Formula & Symmetry & System & Theory & Result \\
\hline
zinc-blende GaAs & F-43m & N on As's site next to Si on As's site & HSE06 & binding energy (positive if they attract) (N_As(0) + Si_As(-1) → N_As–Si_As(-1)) 0.02 eV \\
Bi3IrO7 & Cmcm, No. 63 & (110) facet, half a plane of Bi termination above Bi & r²SCAN & tensile surface stress averaged over directions 0.4 N/m \\